A C atom (bonded to O and 2 C; one of 2 alike) of intact adsorbed Ru(acac)3 on Mo(110) (clean surface) (coverage 0.65 × 10¹⁴ cm⁻²) was studied in r2SCAN+rVV10 (remark: partly dissociated, with a bond stretched by over 18%; at best metastable, as a reacted form is lower), where its d(C–O) equals 1.27 angstrom, its shortest C–C bond equals 1.41 angstrom, its longest C–C bond equals 1.50 angstrom and its height above the topmost non-hydrogen atom of the adsorbate-free surface equals 5.1 angstrom.
A vacant O site next to C replacing O in hafnium zirconium oxide (HfZrO4) [Pc, No. 7] (polar o-phase, alternating Hf/Zr (001) layers, q = +3, 3-coordinate O site, defect point group C1) was studied in DFT (r2SCAN), where its C-O bond distance at the defect site equals 1.406 angstrom and its net spin magnetic moment equals 1 Bohr magnetons.
Within r2SCAN+rVV10, a C atom (in C11H19O2; bonded to O and 2 C; one of 2 alike) of reacted 2,2,6,6-tetramethyl-3,5-heptanedione (enol) (split into C11H19O2 (on Hf) and H (on O)) on hydroxylated m-HfO2(-111) slab with 2.3 singly coordinated and 2.3 bridge-bonded OH groups per nm² of surface (coverage 0.57 × 10¹⁴ cm⁻²) (remark: other products may be lower) is found to have a d(C–O) of 1.29 angstrom, a shortest C–C bond of 1.39 angstrom, a longest C–C bond of 1.54 angstrom and a height above the topmost non-hydrogen atom of the adsorbate-free surface of 1.7 angstrom.